With PBE, we obtain for a strontium-on-lanthanum substitution in rhombohedral La$_{2}$GaAlO$_{6}$ in R$\bar{3}$, #148 (1 out of 6) a theoretical widest gap near the Fermi level of 4.409 eV and a theoretical gap between filled and empty levels of 0.000 eV.